Computed values

tetragonal Ca2O20Si8Th (space group No. 97) / r²SCAN + spin-orbit coupling / spin splitting of the valence band 0.00 meV / energy separation of the spin-split conduction bands 0.00 meV
rhombohedral CuNi2Si4 (space group No. 166) / r2SCAN meta-GGA / real relative permittivity (n² − k²) at 633 nm 5.1 / imaginary part of the dielectric function at 633 nm 16
double perovskite Ba2O6ScTa / r²SCAN + spin-orbit coupling / spin splitting of the valence band 0.00 meV / valence-band spin-splitting constant 0.00 eV Å / ΔSO (conduction band) 0.21 eV / energy separation of the spin-split conduction bands 0.00 meV / spin-splitting strength α in the conduction band 0.00 eV Å
hexagonal AsCs2K (space group No. 194) / r²SCAN+rVV10 / E_f -0.48 eV/atom
orthorhombic MoPdPt (space group No. 59) / r2SCAN meta-GGA / bare intraband plasma frequency ħω_p 5.53 eV / smallest principal value of unscreened ħω_p 3.99 eV / solar absorptance αs (opaque) 35 % / T_vis of a 10 nm film 11 % / width of the hyperbolic frequency range 0.00 eV / mean interband ε″ (800–2500 nm) 46
rhombohedral AsF6Rb (space group No. 166) / r2SCAN meta-GGA / V/N 15.8 Å3/atom
monoclinic Ba2CuF14Fe2Mg (space group No. 15) / r²SCAN+U / distance to the convex hull 22 meV per atom / D_calc 4.69 g/cm³
tetragonal Mg4NbPt5 (space group No. 123) / r2SCAN meta-GGA / theoretical E_gap with SO coupling 0.00 eV